{"formula": "Zr3Cu2", "sg": "#139", "xc": "mBEEF", "cell volume per atom [Å^3/atom]": 18.3}
{"formula": "ZrPt", "sg": "Pmma", "xc": "PET-OMat-S (machine-learned potential)", "lowest ω_opt(Γ) (< 0 if imaginary) [cm-1]": 64.62}
{"formula": "Sr2HfSnO6", "sg": "#12", "xc": "r²SCAN+D3(BJ)-ATM", "static ε_r": 20.9}
{"formula": "In2GaP3", "sg": "#119", "xc": "DFT-HSE06", "computed E_g [eV]": 1.63}
{"formula": "Sc3Al2GaN6", "sg": "#156", "xc": "vdW-DF2", "hole eff. mass (directional harmonic avg.) [m0]": 3.711}
{"formula": "Hf3RuGa2", "sg": "#123", "xc": "DFT-HSE06", "remark": "doubtful: it includes the strain energy of another functional's geometry", "ΔE_f [eV per atom]": -0.49}
{"formula": "Hf4N3O", "sg": "Cmmm", "xc": "DFT-PBEsol", "bulk modulus B_0 [GPa]": 261}
{"formula": "Ga5N2As3", "sg": "R3m", "case": "at 6 GPa", "xc": "DFT-PBEsol", "cell volume per atom [Å^3/atom]": 16.8}
{"formula": "Pb3P4", "sg": "#215", "xc": "PET-OMat-S (machine-learned potential)", "G_VRH [GPa]": 19.34, "Young's modulus E in the Hill approximation [GPa]": 47.95, "elastic tensor component C11 [GPa]": 54.35, "elastic tensor component C12 [GPa]": 18.81, "elastic tensor component C44 [GPa]": 20.47, "Hill-averaged Poisson ratio": 0.239}
{"formula": "Sr6PbO8", "sg": "#225", "xc": "mTASK", "hole eff. mass (directional harmonic avg.) [m0]": 5.880}
{"formula": "AlIn3NP3", "sg": "Cm", "case": "+1.2% shear strain between [100] and [010]", "xc": "DFT-PBEsol", "lowest ω_opt(Γ) (< 0 if imaginary) [cm-1]": 52.08}
{"formula": "hexagonal LiO", "case": "strained +3% in shear between [0001] and [11-20]", "xc": "DFT-r2SCAN", "mean nearest-neighbor separation [angstrom]": 1.773, "shortest O–neighbor distance in the first coordination shell [angstrom]": 1.528, "maximum distance from O to its first-shell neighbors [angstrom]": 1.528}